compound  space group  theory  bulk modulus B [GPa]
RbNa2AuO2  Pnnm  DFT-r2SCAN  35
Cs2NaMnF6  I4/mmm, No. 139  r2SCAN+U  41